The reaction Zr-O + NH3 → Zr-NH2 + H-O of one molecule with one Zr-O bond in amorphous phase of Zr2Al2O7 (at one 2.17 Å bond picked as typical, with the attacked Zr bonded to 8 O, and the leaving O to 1 Al and 2 Zr at angles of 97° and 112° to the bond) was studied in transition-state theory on r2SCAN+rVV10 (remark: not checked against measurements; a learned potential made the glass; other bonds change too; may be several orders of magnitude too high; the search is unsure in glasses with a metal; the attacked bond doesn't fully break; no tunnelling or back reaction), where its lg r at 25 °C (reaction frequency r per bond in s⁻¹, gas uptake equilibrated at 1 bar) equals -58.9.

Within r2SCAN+rVV10, one N atom on free-standing graphene with a V_6 pore whose 6 edge carbons are each capped by one H (remark: not checked against measurements; roughly relaxed, and needn't be a minimum or a saddle) is found to have an energy relative to the isolated atom, pinned at the widest channel's narrowest point of 0.73 eV.

The reaction GeCl3* + H* → GeCl2* + HCl(g) (elimination from an adsorbed fragment; the group's Cl leaves with the other site's H) at the two atoms of one dimer (Si-GeCl3 and Si-H) on otherwise H-terminated Si(001)-(2×1) (2.36 nm² cell) was studied in RPBE//r2SCAN+rVV10 (remark: not checked against measurements; the path's product lies well above the lowest), where its reaction energy ΔE with the products at infinite separation equals 2.51 eV, its energy change to the adsorbed products, before desorption equals 2.45 eV and its ΔE for desorption of the volatile product equals 0.06 eV.

h-BN-like ZnO with 8.33% Be substitution on the cation sublattice, layers constrained to be planar (clamped to the wurtzite phase's (0001) plane at -1% biaxial strain, one quasi-random Zn44Be4O48 cell) was studied in r2SCAN+rVV10 (remark: not checked against measurements), where its lattice parameter a equals 3.146 Å and its unit-cell parameter c equals 5.064 Å.

Within transition-state theory on PBEsol with r2SCAN+rVV10's prefactor, a single Al adatom at an Zn-substituted A-type step of Al(111), with every second edge atom replaced by Zn (remark: the same calculation in r2SCAN+rVV10 missed its lab check on barriers; the adatom is metastable, as it's lower once it enters or rearranges the surface; the added element's arrangement is assumed; the prefactor is assumed, and may be tenfold off; only a scale, as the barrier is under 3 kT) is found to have an interlayer mass-transport rate per path, exchange mechanism, downward, at 25 °C of 3e+12 s⁻¹, an interlayer mass-transport rate per path, exchange mechanism, downward, at 100 °C of 3e+12 s⁻¹, an interlayer mass-transport rate per path, exchange mechanism, downward, at 250 °C of 2.9e+12 s⁻¹ and an interlayer mass-transport rate per path, exchange mechanism, downward, at 400 °C of 2.9e+12 s⁻¹.

Within r2SCAN + harmonic transition-state theory, interstitial P (P_i) diffusion in AlNi3 (Pm-3m) (on the way P takes a site of Ni and pushes that atom out, under 1 bar each of PH3 and H2, as if the solution stayed dilute and no compound formed) (remark: not checked against measurements; run without spin, though r2SCAN would give the crystal moments; beyond the dilute limit, so only a formal value) is found to have a log10 permeability in atoms/(m·s) at 800 °C of 13.4.

Within r2SCAN, an O atom (bonded to 2 In and 1 Ga; 2.99 Å from the defect) at an O vacancy (charge +2; the missing O was bonded to 4 In; nearest metals In at 2.3 Å, In at 2.4 Å, In at 2.5 Å, In at 2.8 Å and In at 3.0 Å) in amorphous oxide of In and Ga in the atomic ratio 2:1 (remark: such values missed their lab check; a learned potential made the glass) is found to have a ¹⁷O quadrupolar coupling constant C_Q of 5.06 MHz and an EFG asymmetry parameter η of 0.65.

Within r2SCAN+rVV10, the reaction O-H* + InCl3 → O-InCl2* + HCl (first ligand exchange) on hydroxylated HfO2(-111) of the monoclinic phase, with 2.3 terminal and 2.3 bridging OH groups per nm² (1.31 nm² cell) is found to have a vacuum-aligned highest occupied eigenvalue of the initial slab of -7.02 eV, a slab LUMO energy relative to vacuum before the reaction step of -2.18 eV, an energy of the slab's highest occupied state with respect to vacuum after reaction and desorption of any gaseous byproduct of -7.00 eV and a lowest unoccupied eigenvalue of the final-state slab (E_vac = 0, any gas-phase product removed) of -3.11 eV.